{"compound": "Sn₃Pt₂Se₁₀", "space_group": "P-3m1", "system": "+2% biaxial strain in the (0001) plane, other dimensions held", "method": "rev-vdW-DF2", "calculated band gap [eV]": 0.00}
{"compound": "Cs2NaMnH6", "space_group": "P-3m1", "method": "v2-sregTM", "remark": "doubtful", "hole effective mass mh* harmonically averaged over directions [m0]": 7.500}
{"compound": "Ag₂MnF₆", "space_group": "C2/m", "method": "optB86b-vdW", "remark": "doubtful: it includes the strain energy of another functional's geometry", "formation energy from the elements [eV/atom]": -1.87}
{"compound": "Ca2BiTaO6", "space_group": "Fm-3m", "method": "TPSS", "hole effective mass mh* harmonically averaged over directions [m0]": 0.353}